Calculated properties

With r2SCAN ΔSCF, we obtain for an O atom (of a hydroxyl; neighbours In at 2.18 Å (which has 5 O), In at 2.26 Å (4 O); H at 0.975 Å; 0.98 Å from the defect) at interstitial H (charge -1; as a hydroxyl; nearest metals Ga at 2.4 Å, In at 2.5 Å, Zn at 2.6 Å, In at 2.6 Å and Ga at 3.5 Å) in a-InGaZnO4 (cooling rate 3 K/ps) (remark: a learned potential made the glass; metals trap two of the electrons, and in HSE06 such forms are almost never as stable as charge +1; includes a lasting rearrangement of the glass; without the cell's charged background, about 0.2 eV higher per unit of positive charge) a ΔBE(O 1s) relative to the O mean in the defect-free film of 0.40 eV.